hydrogen-doped P6₃mc ZnO with 2.08% substitution on the oxygen sublattice (8.8×10²⁰ dopant atoms/cm³), periodic doping, neutral charge state, lattice vectors held at pristine r2SCAN values, 3m symmetry at the dopant
functional: r²SCAN
remark: not checked against measurements; another form is close in energy, and other methods may prefer it
dopant-induced linear strain normalized to dopant density: 0.69 Å³
theoretical bandgap shift caused solely by the dopants' lattice strain: -0.004 eV

Tl-doped In2O3 (Ia-3, 9.5×10²⁰ cm⁻³, 3.12% of In sites substituted), periodic array of neutral dopants, site beside 6 O, at the undoped r2SCAN lattice, site symmetry 2
functional: r²SCAN
remark: not checked against measurements; another form is close in energy, and other methods may prefer it
dopant-induced linear strain normalized to dopant density: 1.45 Å³
theoretical bandgap shift caused solely by the dopants' lattice strain: -0.024 eV